First-principles data

Crystal, Space group, System, Theory, Result
ZrPtGe, Pnma, -, r²SCAN, "photon-energy span of the hyperbolic band 0.00 eV; CIELAB chroma C*_ab 3; L* colour parameter 76; a* (CIE 1976 L*a*b*) 3; b* color value (+ yellow, − blue) 1; solar absorption efficiency of a flat surface 47 %"
SrPdGe3, I4mm, -, r²SCAN, mean atomic volume 20.7 Å³ per atom
LiTe3, Im-3m, -, r²SCAN+rVV10, magnetic moment 0.00 μB per atom
BaPd2P2, I4/mmm, -, r²SCAN, magnetic moment 0.00 μB per atom
KYNi3As3O, P4/nmm, -, r²SCAN, majority-minus-minority spin polarisation of the current 0.0 %; min. plasma freq. over all directions 0.54 eV; highest Drude plasma frequency along any direction 5.26 eV; ρλ 14.1 10⁻¹⁶ Ω m²; best-axis ρλ product 9.5 10⁻¹⁶ Ω m²; product of bulk resistivity and mean free path along the least favourable axis 907.2 10⁻¹⁶ Ω m²
YTa3S6, R32, -, r²SCAN, crystallographic density D_x 6.87 g cm⁻³; decomposition energy ΔE_d (compound minus competing phases) -39 meV/atom; cohesive energy 6.12 eV per atom
CaCd3In4, P4/mmm, "wavelength: 532, thickness: 10", "PBE, for the best-conducting or the mean polarisation", lowest plasmon energy for the most conductive or the average polarisation 9.89 eV
ilmenite-type TiSnO3, R-3, -, "r²SCAN+rVV10, averaged at 300 K", average hole effective mass 0.46 m_e